Simulation summary

compound; space group; theory; bulk modulus K [GPa]
Ba3SrTi2Tc2O12; Pn-3m; r2SCAN meta-GGA; 184